Calculated properties

| formula | symmetry | system | method | remark | result |
|---|---|---|---|---|---|
| amorphous multicomponent oxide with In, Ga and Zn cations in a mole ratio of 1:3:2 | - | In atom (bonded to 4 O and 1 H; to 5 O without the defect; 2.06 Å from the defect) at interstitial H (charge -1; as H on metal; nearest metals Zn at 1.6 Å, In at 2.1 Å, Ga at 2.4 Å, Ga at 3.1 Å and Ga at 3.2 Å) | HSE06 on r2SCAN geometries | such values missed their lab check, which had only other elements; a learned potential made the glass; usually not the lowest form at this charge; includes a lasting rearrangement of the glass | ¹¹⁵In C_Q -220 MHz |
| Si(001)-(2×1):H at an in-plane strain of −3.0% | - | reaction SiH4(g) + H* → SiH3* + H2(g) (exchange with a surface group; the molecule's Si atom gives one of its own H atoms to the leaving group, and takes the surface's) at a surface Si atom, 2.22 nm² cell | ωB97M-V//r2SCAN+rVV10 with a CCSD(T) cluster correction | not checked against measurements | ΔE_ads before reaction (negative if bound) -0.18 eV; reaction energy ΔE, separated reactants → separated products -0.13 eV; energy change from separated reactants to products still adsorbed on the surface -0.19 eV; desorption energy of the gaseous product 0.06 eV |
| OH-terminated α-quartz SiO2(0001) with 9.7 OH nm⁻² as geminal silanols | - | surface O atom (bonded to H and Si; accepting an H bond from O, donating an H bond to O; 0.3 Å below the surface's top heavy atom; one of 14 alike) | r2SCAN+rVV10 | - | bonded O–H distance 0.98 Å; bonded O–Si distance 1.62 Å; r(H···A) as hydrogen-bond acceptor from O–H 2.03 Å; d(H···O) of the donated H-bond 1.80 Å |
| hydroxylated (-111) surface of monoclinic ZrO2, with 4.5 bridging OH groups per nm² | - | reaction [C6H6N]* + Ru(EtCp)2 → EtCp* + [C6H6N]Ru(EtCp)* (Ru(EtCp)2 = bis(ethylcyclopentadienyl)ruthenium) at a full inhibitor layer of aniline (bound by aniline + OH* → C6H6N* + H2O; 2.3 per nm²), 1.33 nm² cell | rev-vdW-DF2//r2SCAN+rVV10 | not checked against measurements | reaction energy before product desorption, relative to the separated reactants 1.08 eV |
| wurtzite GaN | P63mc | interstitial H next to interstitial N, in its lowest form at each charge | HSE06 | the pair may not be bound; not checked against measurements | P_min (q = +2, EF at VBM), lowest principal value of the elastic dipole tensor Pij (P > 0 for expansion) 14.2 eV; elastic dipole tensor, middle principal component, q = +2, EF at VBM, positive if the defect expands the lattice 17.9 eV; largest principal value of the elastic dipole tensor in charge state +2 with the Fermi level at the VBM (positive for lattice expansion) 28.1 eV |
| amorphous InGaZnO4 | - | hydroxyl's H at interstitial H (charge +1) | HSE06 on r2SCAN geometries | such values missed their lab check, which had only other elements; a learned potential made the glass; some sites aren't minima in HSE06; some sites include a lasting rearrangement of the glass | mean magnitude of the ²H quadrupolar coupling constant C_Q over the 6 sites whose O is bonded to 2 In and 1 Ga 0.255 MHz; mean magnitude of the ²H quadrupolar coupling constant C_Q over the 4 sites whose O is bonded to 2 In and 1 Zn 0.213 MHz; size of the quadrupole coupling C_Q of ²H (mean over the 3 sites where its O is bonded to 3 In) 0.264 MHz; mean magnitude of the ²H quadrupolar coupling constant C_Q over the 8 sites whose O is bonded to 1 In and 1 Ga 0.193 MHz; size of the quadrupole coupling C_Q of ²H (mean over the 8 sites where its O is bonded to 1 In, 1 Ga and 1 Zn) 0.251 MHz; mean magnitude of the ²H quadrupolar coupling constant C_Q over the 4 sites whose O is bonded to 1 In and 1 Zn 0.259 MHz |
| adlayer of atomic Si on Ni/Si-terminated NiSi(010) (axes b < a < c) | - | 1.16 nm² cell | RPBE//rev-vdW-DF2 | not checked against measurements | average formation energy per adsorbed species at 0.9 per square nanometre, relative to SiH4 and H2 in the gas phase -0.27 eV; average formation energy per adsorbed species at 3.5 per square nanometre, relative to SiH4 and H2 in the gas phase -0.21 eV; average formation energy per adsorbed species at 6.9 per square nanometre, relative to SiH4 and H2 in the gas phase -0.22 eV; average formation energy per adsorbed species at 13.9 per square nanometre, relative to SiH4 and H2 in the gas phase -0.09 eV |
| reaction HMe-amd* → Me-amd* + H* on Ru/Si-terminated CsCl-type RuSi(110) | - | HMe-amd: N,N'-dimethylacetamidine, Me-amd: N,N'-dimethylacetamidinate | rev-vdW-DF2 | not checked against measurements | reaction energy relative to isolated adsorbed species, without coadsorbate interactions -0.32 eV |
| cubic In2O3 | - | Pd_i center | r2SCAN | - | Bader charge of the Pd atom in charge state +4 1.27 e; Bader charge of the Pd atom in charge state +3 1.02 e; Bader charge of the Pd atom in charge state +2 0.81 e; Bader charge of the Pd atom in charge state +1 0.46 e; Bader charge of the Pd atom in charge state 0 0.14 e |
| Al2SiO5 glass | - | reaction Si-O + NH3 → Si-NH2 + H-O of one molecule with one Si-O bond, at one 1.61 Å bond picked as typical, with the attacked Si bonded to 4 O, and the leaving O to 1 Si and 1 Al at an angle of 150° to the bond | PBE0-D3(BJ) on r2SCAN+rVV10 geometries | the same calculation in r2SCAN+rVV10 missed its lab check on reaction energies; a learned potential made the glass; other bonds change too; the search is unsure in glasses with a metal; the attacked bond doesn't fully break | reaction energy relative to the gas-phase molecule and the pristine glass (negative = exothermic) 1.44 eV |
| D513 Ni2Al3(11-20) / 7.4 O atoms per nm² / D513 Ni2Al3(11-20) junction | - | listed from the bottom up, close-packed rows parallel | LAK + Landauer transport | the same calculation in r2SCAN missed its lab check on sharp joins of pure metals; an idealized interface; a lower structure may exist | specific resistance 3.08 fΩ m²; average electron reflection coefficient 62.9 %; Landauer G/A 0.2040 ×10¹⁵ S/m² |
| RhAl | #221 | Fe substituting for Al at the (110) antiphase boundary, with a shift of 1/2[1-11], after sliding sideways from the ideal structure | r2SCAN | not checked against measurements | segregation energy at the site closest to the fault plane (negative = bound) 0.047 eV |
| SiH4(a) → SiH3(a) + H(a) on the Mo(110) surface with a preadsorbed silicon density of 10.7 atoms/nm² | - | 1.12 nm² cell | rev-vdW-DF2 | - | silicon-hydrogen distance in the activated complex (bond being broken) 1.63 Å; imaginary frequency of the transition state (magnitude, rigid slab) 209 cm⁻¹; q_Bader(ads) at the TS -0.10 e; ΔZPE‡ (forward) -0.06 eV |
| oxygen vacancy (V_O) in amorphous indium gallium zinc oxide with In:Ga:Zn = 5:1:3 | - | 22 sampled sites that can trap electrons, Fermi level at the conduction band minimum | DD-PBE0 | a learned potential made the glass; not checked against measurements | site fraction with stable q = +2 59 %; site fraction with stable q = 0 41 % |
| In-doped layered hexagonal Al0.67Sc0.33N (8.33% of cation sites, layers held flat) | - | stress-free, one quasi-random Al28Sc16In4N48 cell | HSE06 on r2SCAN+rVV10 geometries | this method missed its lab check | computed electronic band gap (counting any defect levels) 2.94 eV |
| freestanding (100)-oriented tetragonal Hf0.5Zr0.5O2 (P42/nmc) thin film with a thickness of 10 cation layers | - | indexed on a 3.6 × 3.6 × 5.2 Å cell, Hf and Zr in alternate planes, bare | one-shot HSE06 on r2SCAN+rVV10 orbitals and geometries | not checked against measurements; it may have no barrier to the lower form; only metastable; the k-mesh can miss a band edge | energy from the valence band maximum to the vacuum level (average of both surfaces) 6.91 eV; χ (mean of both faces) 1.99 eV; computed electronic band gap (counting any surface states) 4.92 eV |
| bare MgO(100) | - | surface Mg atom (bonded to 5 O, and to Cl of the adsorbate; 0.1 Å above the adsorbate-free surface's top heavy atom; one of 4 alike) beside intact adsorbed SiCl4, coverage 0.71 per nm² | PBEsol ΔSCF on r2SCAN+rVV10 geometries | its lab check passed, but had no case like this; its calibration, in a metal, may not carry over; a bond of the surface opens | EB(Mg 2p3/2) (adsorbate-free surface E_vac = 0, calibrated to one experimental line) 53.85 eV |
| CH3NH2* on Al/Ir-terminated IrAl(110) | - | - | r2SCAN+rVV10//rev-vdW-DF2 | the same calculation in rev-vdW-DF2 missed its lab check on binding energies | Gibbs adsorption energy within the harmonic approximation at 200 °C and 10 Pa -0.03 eV; Gibbs adsorption energy within the harmonic approximation at 300 °C and 10 Pa 0.22 eV; Gibbs adsorption energy within the harmonic approximation at 400 °C and 10 Pa 0.47 eV |
| TiN | #225 | surface step with line direction [011] on the (100) plane, unreconstructed, one layer high, from the vicinal (3 -1 1) surface with terraces 4.5 Å wide, lowest-energy edge termination in PBEsol at midway chemical potentials, whose least coordinated atom is N with 3 neighbours, with 0.5 more N atoms per period than the crystal and its terraces would have, for the Ti atom with 5 neighbours within 2.53 Å | PBEsol | - | displacement Δz from the ideal bulk site along the outward normal of the vicinal surface -0.10 Å; mean bond strain with respect to the bulk crystal -4.2 %; εd − EF (occupied states only) -3.79 eV |
| H-terminated Ge(111) (one H per surface Ge atom) | - | etch step (*Ge)3GeH + HCl(g) → (*Ge)2GeHCl + *GeH (HCl breaking the Ge-Ge back bond), 1.25 nm² cell | transition-state theory on RPBE//r2SCAN+rVV10 | r2SCAN+rVV10 missed its lab check on barriers | log10 of the forward rate per vacant site (s⁻¹) from the gas at a reactant partial pressure of 1 Torr and 25 °C -30.7; log10 of the forward rate per vacant site (s⁻¹) from the gas at a reactant partial pressure of 1 Torr and 250 °C -16.1; log10 of the forward rate per vacant site (s⁻¹) from the gas at a reactant partial pressure of 1 Torr and 600 °C -8.2 |
| dissociation of adsorbed SiBrCl3 into SiBrCl2* and Cl* on Si-terminated C54 TiSi2(111) | - | - | RPBE//rev-vdW-DF2 | - | transition-state energy relative to the gas-phase reactant 1.11 eV |
| (001)-oriented silicon substrate with a clean 2×1 germanium cap three atomic layers thick | - | reaction SiH2Cl2(g) → SiHCl2* + H* (dissociative adsorption) at the two atoms of one dimer (bare Ge and bare Ge), 2.36 nm² cell | transition-state theory on rev-vdW-DF2//r2SCAN+rVV10 | r2SCAN+rVV10 missed its lab check on barriers | log10 of the rate in s⁻¹ per unoccupied site for gas-phase reactant at 1 Torr crossing the barrier at 400 °C -1.6; log10 of the rate in s⁻¹ per unoccupied site for gas-phase reactant at 1 Torr crossing the barrier at 600 °C -0.9; log10 of the rate in s⁻¹ per unoccupied site for gas-phase reactant at 1 Torr crossing the barrier at 800 °C -0.4; log10 of the rate in s⁻¹ per unoccupied site for gas-phase reactant at 1 Torr crossing the barrier at 1000 °C -0.1; log10 k (s⁻¹) for barrier crossing from the adsorbed state, 400 °C 7.0; log10 k (s⁻¹) for barrier crossing from the adsorbed state, 600 °C 8.1 |
| an N dangling bond (backed by three Ga) near the interface of Si3N4 on the polar faces of GaN | - | 1.0 Å into the GaN from interface 2, the N face, (000-1), of GaN against Si3N4, total charge 0, reaction: among the atoms of N• + H2, a step that breaks N-Si and forms N-H and Si-N | LC-ωPBE | one path at one site in one model; a more direct path may be much lower; the dangling bond's spin starts on another atom; not checked against measurements | apparent activation energy relative to the separated neutral dangling bond and gas-phase H2 0.67 eV |
| zinc blende CdS | #216 | Ta_Cd center | r2SCAN with HSE06 band edges | spin-orbit coupling matters here, and is left out; less sure for a partly filled d or f shell; an unsure finite-size correction | transition level ε(3+/2+) measured from the VBM 1.10 eV; transition level ε(3+/2+) measured down from the CBM 1.01 eV |